a 4-atom rhenium nucleus on the clean monoclinic HfO₂(-111) surface (energetically best arrangement flat on the substrate) was studied in r²SCAN+rVV10, where its shortest Re-Re distance in the cluster equals 2.29 Å, its minimum distance to surface O atoms equals 1.96 Å, its net Bader charge of the cluster equals 0.44 e, its μ_spin(cluster), Hirshfeld equals 0.0 μB and its adhesion energy from a single-point free-cluster reference at the supported geometry (positive if bound) equals 7.69 eV.